We ran RPBE on palladium volume diffusion in crystalline fcc copper (remark: the same calculation in r2SCAN missed its lab check) and found that its Pd_Cu–V_Cu pair migration barrier is 0.84 eV.